a regular Al-O bond near the interface of Al2O3 on As-terminated In0.5Ga0.5As(001), 1.0 Å into the amorphous Al2O3 from interface 1, the upper As-terminated (001) face of In0.5Ga0.5As against Al2O3, total charge 0, reaction: Al-O + NH3 → Al-NH2 + H-O by HISS + transition-state theory with a kT/h prefactor (remark: one path at one site in one model; the bonds that change differ from those named; an end point may not be fully relaxed; not checked against measurements) => log₁₀ of the forward reaction rate (s⁻¹) including zero-point energy at 125 °C -23.2, log₁₀ of the forward reaction rate (s⁻¹) including zero-point energy at 400 °C -8.2
zinc oxide, Ni atom occupying a Zn lattice site (Ni_Zn), net spin 3 μB at charge +1 and 2 μB at charge 0 by DD-r2SCAN (remark: such barriers missed their lab check, and real ones can be far lower) => Marcus barrier height for electron trapping at the defect with charge +1 0.29 eV, activation barrier for capture of a hole at charge 0, Marcus model 0.02 eV
HBr adsorbed on the Mo(321) surface precovered with 6.3 × 10^14 Br atoms/cm², 1.11 nm² cell by rev-vdW-DF2 => d(Br–H) in the adsorbate 1.44 Å
titanium disilicide [Fddd], vanadium atoms randomly occupying titanium lattice sites, 2.9 per 100 lattice sites, or 9% of the Ti sites, atoms at rest, averaged over directions by PBEsol + Kubo-Greenwood (remark: the extrapolation to zero broadening is over 20% unsure; may be somewhat high, as the method gives the perfect crystal a resistivity too) => electrical resistivity in the T → 0 limit 8.4 micro-ohm cm, concentration-normalised residual resistivity of the defects 2.9 μΩ cm per % of sites
gaseous Sn(dmae)2, name: bis(2-dimethylaminoethoxo)tin by binary-encounter-Bethe (BEB) theory on Hartree-Fock orbitals with an ωB97M-V threshold (remark: not checked against measurements) => total electron impact ionisation cross-section at 50 eV 29.6 Å², total electron impact ionisation cross-section at 70 eV 31.7 Å², total electron impact ionisation cross-section at 100 eV 31.2 Å², total electron impact ionisation cross-section at 200 eV 25.0 Å², total electron impact ionisation cross-section at 500 eV 14.8 Å², total electron impact ionisation cross-section at 1000 eV 9.00 Å²
Ruddlesden-Popper phase Sr₄Ti₃O₁₀ with 2 Ba substituted for Sr in a cell of 2 formula units, lowest arrangement found, stress-free, space group I4mm, the ideal Ruddlesden-Popper cell's axes a ≤ b by LDA (remark: not checked against measurements; functionals disagree on whether it's polar; includes local shifts around the defects) => average polar shift of Ti in the a direction 0.000 Å, mean Ti polar displacement along the b axis 0.000 Å, mean Ti polar displacement along the c axis 0.004 Å
clean (110) surface of RuAl, C atom (in C14H17Ru; bonded to H, 2 C and Ru; one of 4 alike) of reacted Ru(EtCp)2 (split into C14H17Ru (on Al and Ru) and H (on Ru)), coverage 1.00 per nm² by r2SCAN ΔSCF on r2SCAN+rVV10 geometries (remark: not checked against measurements; other products may be lower) => core-level C 1s binding-energy shift (relative to C bonded to H, 2 C and Ru in gaseous Ru(EtCp)2, a weighted mean over 8 such atoms, after adding the adsorbate-free surface's work function) -0.99 eV, initial-state part of the C 1s shift (relative to C bonded to H, 2 C and Ru in gaseous Ru(EtCp)2, a weighted mean over 8 such atoms, after adding the adsorbate-free surface's work function) 1.34 eV, final-state (screening) part of the C 1s shift (relative to C bonded to H, 2 C and Ru in gaseous Ru(EtCp)2, a weighted mean over 8 such atoms, after adding the adsorbate-free surface's work function) -2.33 eV
clean Cu(111) surface, Si atom (bonded to N and 3 C) of intact adsorbed trimethyl(pyrrolidino)silane, coverage 0.67 per nm² by RPBE ΔSCF on r2SCAN+rVV10 geometries (remark: its lab check passed, but had no case like this) => BE(Si 2p3/2) relative to the Fermi edge with single-line experimental calibration 100.82 eV